First-principles data

We ran GGA-PBE on intermetallic CoCu [#156] ((0001) in-plane biaxial strain of -1.5%) and found that its volume is 11 Å³ per atom.
When intermetallic FeIr₆Co [#123] is calculated with GGA-PBE (remark: not the ground state; doubtful), the calculated band gap is 0.0 eV.